At the SCAN level, RuCo2Ni2Si10 [R3m] (at 4.5 GPa) shows a volume of 13 Å^3/atom.
According to PBE, PtSi [P6$_3$/mmc, #194] has a density of states within about 0.2 eV of the Fermi energy of 0.346 states/eV per atom and an avg. Fermi velocity v$_F$ of 9.009 10⁵ m/s.
At the PBEsol level, monoclinic HfO$_2$ (-1% biaxial strain in the (001) plane) shows a hole conductivity effective mass (directional harmonic mean) of 2.574 m0.
At the rigid-ion Morse (force field) level, rhombohedral BaTiO$_3$ (+1.6% biaxial strain in the (10-10) plane) (remark: doubtful) shows a lowest Γ-point phonon frequency excluding acoustic modes (imaginary reported as negative) of 179.9 cm-1.
At the PBEsol+D3(BJ) level, InAs [Pa$\bar{3}$, #205] shows an arithmetic mean of the Voigt and Reuss shear moduli of 26.31 GPa, a Young's modulus E in the Hill approximation of 69.01 GPa, a C$_{11}$ of 96.02 GPa, a C$_{12}$ of 43.49 GPa, a C$_{44}$ of 26.34 GPa and a Poisson's ratio (Voigt–Reuss–Hill average) of 0.311. Experimentally, InAs (F-43m) has a shear modulus of 28 GPa, a Young's modulus of 74 GPa and a Poisson's ratio of 0.3.
At the PBE+D3(BJ) level, 1T-TiTe$_2$ (+3% biaxial strain in the (0001) plane, other dimensions held) (remark: without LO-TO splitting) shows a top zone-centre optical mode of 263 cm-1.
According to PBE, hexagonal MgB$_2$ has a lowest Γ-point phonon frequency excluding acoustic modes (imaginary reported as negative) of 335.2 cm-1.
According to PBEsol, AlF3 [Pm-3m] has a Poisson's ratio (Voigt–Reuss–Hill average) of 0.243, a polycrystalline longitudinal sound velocity of 8.915 km/s, a shear sound speed (polycrystalline) of 5.191 km/s and a Debye temperature Θ$_D$ from the average sound velocity of 755.3 K.
According to RPBE, TaNbZr$_2$Si$_4$ [Pmmm, #47] (at 2.5 GPa) has a density of states within about 0.2 eV of the Fermi energy of 0.452 states/eV per atom.
According to r2SCAN, Ba2PbSnO6 [P4/mmm] (-1% biaxial strain in the (001) plane) has a strain perpendicular to the (001) plane of 0.589 %.
According to RPBE+U, MnO [P4$_2$/mmc, #131] (on the lattice of CuO) has a density of states within about 0.2 eV of the Fermi energy of 0.425 states/eV per atom, an avg. Fermi velocity v$_F$ of 3.516 10⁵ m/s, a DOS spin polarization near E$_F$ of 24.91 % and a largest on-site spin moment of 4.115 Bohr magnetons. As measured, unstrained MnO (Fm-3m) has an ordered moment of 4.79 μB (for Mn).
According to GFN1-xTB (tight binding), Sn$_4$Ge$_3$C [P$\bar{4}$3m, #215] has a volume of 24 Å^3/atom.